Computed values

Ca2Rh3Pd (space group R-3m), on the lattice of Ca2Rh3Ni; PET-OMat-S (machine-learned potential) (remark: without LO-TO splitting); ω_max(Γ) 294 cm-1
BaZnGe (space group P6_3/mmc); hybrid DFT (HSE06); near-Fermi-level density of states (DOS, window half-width ≈ 0.2 eV) 0.114 states/eV per atom
BaSrPdPtH8 (space group Cm); MS1 (remark: doubtful); direction-averaged hole mass mh (harmonic mean) 1.466 m_0
La2Al2Se3S (space group Pm); DFT (r2SCAN); static dielectric constant ε0 36.0
Y3Sb2Te (space group P-3m1); DFT (LDA); volume 27.9 Å³/atom
YHfNi4Ga2 (space group P-6m2); SevenNet-l3i5 (machine-learned potential); isotropic shear modulus μ (Hill approximation) 39.27 GPa; E_VRH 107.2 GPa; elastic stiffness coefficient c11 197.4 GPa; elastic stiffness coefficient c12 123.2 GPa; elastic stiffness coefficient c13 98.25 GPa; elastic stiffness coefficient c33 162.4 GPa
V3Mo5 (space group P4/mmm), (001)-plane biaxial strain: -0.5%; SevenNet-0 (machine-learned potential); volume 14.9 Å³/atom
CuSiSO2 (space group Pmc21), at 2 GPa; PBEsol+D3 (remark: doubtful: the run may have ended in a false, metastable or unconverged electronic or spin state); largest local magnetic moment (spin contribution) 0.000 μ_B
Sn2Si7Ge (space group Cm); DFT-PBEsol; highest zone-center phonon frequency of the computed cell 485.8 cm-1; ΔE_mix vs. C2/m SnSi4 and C2/m SnGe4 6.462 meV atom⁻¹
VRuIr2O8 (space group Immm); LDA+SOC; theoretical electronic band gap 0.00 eV
ZrAlSe (space group P4/nmm); r2SCAN+rVV10; volume 19.7 Å³/atom
MgCdHg2Se4 (space group Cm); DFT (r2SCAN); average electron effective mass 0.05 m_0